Simulation summary

| crystal | case | theory | remark | mean H-O ICOHP (added H bonded to 1 O) [eV] | mean H-O bond order ICOBI (added H bonded to 1 O) |
|---|---|---|---|---|---|
| initially bare α-Al2O3(0001), after adsorbing 5.1 HF per nm² | 1.37 nm² cell | r2SCAN+rVV10 | a rebuilt layer, which a real surface needn't reach; from a provisional projection | -9.26 | 0.78 |
| HF-dosed SiO2 (0001) surface (α-quartz, initially 9.7 geminal Si-OH per nm²) after adsorption of 1.4 HF per nm² | periodic surface cell, 1.44 nm² in area | r2SCAN+rVV10 | from a provisional projection | -9.13 | 0.82 |
| initially bare rutile TiO2(110), after adsorbing 7.8 HBr per nm² | 1.15 nm² cell | r2SCAN+rVV10 | from a provisional projection; sensitive to the slab's thickness | -8.75 | 0.69 |
| rearranged, initially bare monoclinic HfO2(001) surface at an adsorbed HCl coverage of 8.5 nm⁻² | periodic surface cell, 1.05 nm² in area | r2SCAN+rVV10 | a rebuilt layer, which a real surface needn't reach; from a provisional projection | -8.86 | 0.71 |
| hydroxylated bixbyite In2O3(111), with 3.4 bridging OH per nm², after adsorbing 0.6 HF per nm² | 1.78 nm² cell | r2SCAN+rVV10 | from a provisional projection | -9.21 | 0.78 |
| initially bare m-ZrO2(-111) after adsorption of 1.5 HCl/nm² | periodic surface cell, 1.33 nm² in area | r2SCAN+rVV10 | from a provisional projection | -9.29 | 0.79 |
| fluorinated wurtzite ZnO(0001) (5.6 bridging F/nm²) after adsorption of 7.4 HF/nm² | periodic surface cell, 1.08 nm² in area | r2SCAN+rVV10 | a rebuilt layer, which a real surface needn't reach; from a provisional projection; the polar slab has an unscreened field | -8.91 | 0.70 |